DFT results

Compound & Space group & Method & Result \\
\hline
CrFe$_{2}$Ir$_{9}$ & No. 123 & r2SCAN & states at the Fermi level per eV per atom of its element (Cr 3d) 0.83; states at the Fermi level per eV per atom of its element (Fe 3d) 0.64; states at the Fermi level per eV per atom of its element (Ir 5d) 0.79 \\
Sc$_{4}$AlC$_{2}$Bi & No. 187 & r2SCAN & states at the Fermi level per eV per atom of its element (Sc 3d) 0.44; states at the Fermi level per eV per atom of its element (Al 3p) 0.34; states at the Fermi level per eV per atom of its element (C 2p) 0.017; states at the Fermi level per eV per atom of its element (Bi 6s) 0.015; states at the Fermi level per eV per atom of its element (Bi 6p) 0.28 \\
Co$_{5}$ZnAl$_{2}$B$_{2}$ & No. 127 & r2SCAN & states at the Fermi level per eV per atom of its element (Co 3d) 0.39; states at the Fermi level per eV per atom of its element (Zn 3d) 0.018; states at the Fermi level per eV per atom of its element (Al 3p) 0.089; states at the Fermi level per eV per atom of its element (B 2p) 0.12 \\
Ba$_{3}$Ga$_{2}$SnGe & No. 44 & r2SCAN & states at the Fermi level per eV per atom of its element (Ba 5d) 0.45; states at the Fermi level per eV per atom of its element (Ga 4s) 0.035; states at the Fermi level per eV per atom of its element (Ga 4p) 0.21; states at the Fermi level per eV per atom of its element (Sn 5s) 0.005; states at the Fermi level per eV per atom of its element (Sn 5p) 0.14; states at the Fermi level per eV per atom of its element (Ge 4s) 0.007 \\
Dy$_{2}$Ti$_{3}$Si$_{4}$ & No. 92 & r2SCAN & states at the Fermi level per eV per atom of its element (Dy 5d) 0.60; states at the Fermi level per eV per atom of its element (Ti 3d) 1.17; states at the Fermi level per eV per atom of its element (Si 3p) 0.11 \\
YNiSi$_{2}$ & No. 166 & r2SCAN & states at the Fermi level per eV per atom of its element (Y 4d) 0.55; states at the Fermi level per eV per atom of its element (Ni 3d) 0.24; states at the Fermi level per eV per atom of its element (Si 3p) 0.16 \\
ScMnGe & No. 189 & r2SCAN & states at the Fermi level per eV per atom of its element (Sc 3d) 0.82; states at the Fermi level per eV per atom of its element (Mn 3d) 0.73; states at the Fermi level per eV per atom of its element (Ge 4s) 0.009; states at the Fermi level per eV per atom of its element (Ge 4p) 0.11 \\
La3Y5S8 & R-3m & r2SCAN & states at the Fermi level per eV per atom of its element (La 5d) 0.79; states at the Fermi level per eV per atom of its element (La 4f) 0.22; states at the Fermi level per eV per atom of its element (Y 4d) 0.69; states at the Fermi level per eV per atom of its element (S 3p) 0.073 \\
LaZn2Si2 & I4/mmm & r2SCAN & states at the Fermi level per eV per atom of its element (La 5d) 0.66; states at the Fermi level per eV per atom of its element (La 4f) 0.13; states at the Fermi level per eV per atom of its element (Zn 3d) 0.015; states at the Fermi level per eV per atom of its element (Si 3p) 0.24 \\
Y$_{3}$Au$_{2}$In$_{4}$ & No. 12 & r2SCAN & states at the Fermi level per eV per atom of its element (Y 4d) 0.81; states at the Fermi level per eV per atom of its element (Au 5d) 0.082; states at the Fermi level per eV per atom of its element (In 5s) 0.026; states at the Fermi level per eV per atom of its element (In 5p) 0.20 \\
Ta$_{4}$NbMo & No. 12 & r2SCAN & states at the Fermi level per eV per atom of its element (Ta 5d) 0.90; states at the Fermi level per eV per atom of its element (Nb 4d) 1.17; states at the Fermi level per eV per atom of its element (Mo 4d) 0.76 \\
YAlB$_{4}$ & No. 55 & r2SCAN & states at the Fermi level per eV per atom of its element (Y 4d) 0.27; states at the Fermi level per eV per atom of its element (Al 3p) 0.047; states at the Fermi level per eV per atom of its element (B 2p) 0.079 \\